Computed values

formula	system	theory	remark	Zn 1s binding energy shift in the initial-state approximation, relative to the Zn mean in the pristine film [eV]	defect-induced initial-state shift in the Zn 1s binding energy of the same atom [eV]
amorphous InGaZnO4 (a-InGaZnO4)	Zn atom (bonded to 4 O; 3.27 Å from the defect) at interstitial H (charge +1; as a hydroxyl; nearest metals In at 2.6 Å, Ga at 2.7 Å, Zn at 2.7 Å, Zn at 2.8 Å and Ga at 3.0 Å)	r2SCAN meta-GGA	not checked against measurements; a learned potential made the glass; without the cell's charged background, about 0.2 eV higher per unit of positive charge; with the core hole its sign may differ	0.00	0.07